compound & symmetry & case & method & remark & result \\
\hline
dissociation of SiClN(C(CH$_3$)(NCH(CH$_3$)$_2$))(CH(CH$_3$)$_2$)* into SiN(C(CH$_3$)(NCH(CH$_3$)$_2$))(CH(CH$_3$)$_2$)* and Cl* on the Si-terminated CoSi$_2$(111) surface & - & - & r²SCAN+rVV10//rev-vdW-DF2 & the same calculation in rev-vdW-DF2 missed its lab check; the saddle is mainly another motion than the bond's breaking & activation energy (E$_a$) relative to the adsorbed reactant state 0.88 eV \\
4H-SiC & P6$_3$mc, #186 & $\mathrm{Ge_{C}}$ center, substitutional site 2b, coordination number 4 with Si ligands, mean bond length at the site 1.88 Å & DFT-HSE06 & - & free-to-bound emission linewidth at 300 K (electron capture in charge state +1) 0.41 eV \\